DFT results

rhombohedral Re2GaC (space group R3m)
functional: optPBE-vdW
formation energy from the elements: 0.35 eV atom⁻¹

hexagonal CdP2 (space group P63/mmc)
functional: BEEF-vdW
formation energy from the elements: 0.05 eV atom⁻¹

ScInAl2O6 (space group P-3m1)
functional: HSE06 hybrid DFT
formation energy from the elements: -2.94 eV atom⁻¹

NiGe2 (space group Fm-3m)
functional: DFT-LDA
remark: doubtful: it includes the strain energy of another functional's geometry
formation energy from the elements: -0.23 eV atom⁻¹

Cu4TiTe3S (space group Cm)
functional: PET-OMAD-S (machine-learned potential)
formation energy from the elements: -0.33 eV atom⁻¹

BaPtAlSn2 (space group Imm2)
functional: DFT (PBEsol)
formation energy from the elements: -0.72 eV atom⁻¹

hexagonal ZrNi2Cu3 (space group P6/mmm)
functional: PET-OMat-S (machine-learned potential)
formation energy from the elements: -0.18 eV atom⁻¹

HfIr2B2 (space group I4/mmm)
functional: RPA@r²SCAN
formation energy from the elements: -0.66 eV atom⁻¹

NaAg3ZrSe4 (space group P-43m)
functional: DFT-LDA
formation energy from the elements: -0.63 eV atom⁻¹

BaRh3Ga2 (space group P6/mmm)
functional: r²SCAN+SOC
formation energy from the elements: -0.67 eV atom⁻¹

monoclinic Ti4C3 (space group C2/m)
functional: DFT (PBEsol)
formation energy from the elements: -0.81 eV atom⁻¹

tetragonal AuPd2In (space group P4/mmm)
functional: DFT (PBEsol)
formation energy from the elements: -0.45 eV atom⁻¹

orthorhombic AlInGa4PAs5 (space group Pmm2)
functional: DFT (PBEsol)
formation energy from the elements: -0.32 eV atom⁻¹

hexagonal Zn7Sb (space group P-6m2)
functional: DFT (PBEsol)
formation energy from the elements: 0.14 eV atom⁻¹

tetragonal In3Ga2Al2Sb7 (space group I-4m2)
functional: vdW-DF3-opt1
formation energy from the elements: -0.10 eV atom⁻¹

hexagonal Mo2VC (space group P63/mmc)
functional: DFT (PBEsol)
formation energy from the elements: 0.04 eV atom⁻¹

rhombohedral ordered Cs1.5Na1.5As (space group R-3m)
functional: DFT (PBEsol)
formation energy from the elements: -0.33 eV atom⁻¹

orthorhombic KNa2P (space group Pmmn)
functional: PET-OMat-S (machine-learned potential)
formation energy from the elements: -0.30 eV atom⁻¹

rhombohedral Ta2PtAg3 (space group R-3m)
functional: HSE06 hybrid DFT
formation energy from the elements: 0.49 eV atom⁻¹

monoclinic Cs2BaCa2Se4 (space group C2/m)
functional: PET-OMAD-S (machine-learned potential)
formation energy from the elements: -1.61 eV atom⁻¹

orthorhombic BaCaSn2O6 (space group Imm2)
functional: SevenNet-0+D3(BJ) (machine-learned potential)
formation energy from the elements: -2.34 eV atom⁻¹

ScTeH (space group P-6m2)
functional: MS2
formation energy from the elements: -1.05 eV atom⁻¹

monoclinic Y4Zr2CN5 (space group C2/m)
functional: r2SCAN meta-GGA
formation energy from the elements: -1.73 eV atom⁻¹

tetragonal Rh3CuAl4 (space group P4/mmm)
functional: optPBE-vdW
formation energy from the elements: -0.85 eV atom⁻¹